Q: What does optB86b-vdW on r2SCAN geometries give for Co_i diffusion in hexagonal NbSi2 (P6_222) (remark: not checked against measurements)?
A: The E_m along [100] is 2.43 eV, the migration barrier in all three dimensions is 2.47 eV and the highest saddle-point energy along the Co diffusion path relative to bulk Co is 3.34 eV.

Task: estimate the HSE06 hybrid DFT result for Ga migration by the interstitial mechanism in rhombohedral LaAlO3 (R-3c) (path: the lowest for long-range travel, charge +1) (remark: not checked against measurements).
Answer: migration energy 1.04 eV

Q: What does RPBE on r2SCAN geometries give for Li diffusion by exchange with a vacancy in hexagonal Pd2Si (P-62m) (replacing palladium, with a palladium-site vacancy as its partner) (remark: not checked against measurements; the whole cell distorts, so it may depend on the cell's size; activation energies built on it missed their lab check)?
A: The E_m in the (001) plane is 1.05 eV, the upper-bound activation energy for migration in three dimensions is 1.27 eV and the energy of the highest solute–vacancy exchange transition state above the lowest-energy solute–vacancy pair is 0.53 eV.

Q: What does r2SCAN meta-GGA give for diffusion of the pair of substitutional Si and a vacancy on Ni sites in bulk CsCl-type NiAl (remark: not checked against measurements; the defect's lowest form includes an antisite, and might come apart; a path might leave an antisite behind)?
A: The E_m is 2.51 eV.